At the r2SCAN+rVV10 level, LaCeBr6 in Amm2, no. 38 shows a shortest Ce–Br distance of 2.94 angstrom and a shortest La–Br distance of 2.97 angstrom.
According to r2SCAN, YRhAl in Pnma, no. 62 has a shortest Rh–Al distance of 2.57 angstrom and a shortest Y–Rh distance of 2.86 angstrom.
According to r2SCAN, LaPd8P2 in C2/m, no. 12 has a shortest Pd–P distance of 2.27 angstrom and a shortest La–Pd distance of 3.15 angstrom.
According to r2SCAN, SrPd2Zn3 in Cmcm has a shortest Pd–Zn distance of 2.53 angstrom, a nearest-neighbour Zn–Zn distance of 2.53 angstrom and a shortest Sr–Zn distance of 3.24 angstrom.
At the r2SCAN level, La6ScMg5 in Cmmm, no. 65 shows a shortest La–Mg distance of 3.41 angstrom and a shortest La–Sc distance of 3.44 angstrom.
At the r2SCAN+rVV10 level, C4H8CdO6 in P21/c, no. 14 shows a shortest H–O distance of 0.97 angstrom, a shortest H–C distance of 1.09 angstrom, a shortest C–O distance of 1.25 angstrom and a shortest Cd–O distance of 2.27 angstrom.
At the r2SCAN level, V7Ru6B8 in P6/m, no. 175 shows a nearest-neighbour B–B distance of 1.78 angstrom, a shortest Ru–B distance of 2.17 angstrom and a shortest V–B distance of 2.22 angstrom.
According to r2SCAN, Y8AgGe5 in I-4 has a shortest Y–Ge distance of 2.88 angstrom and a shortest Y–Ag distance of 2.94 angstrom.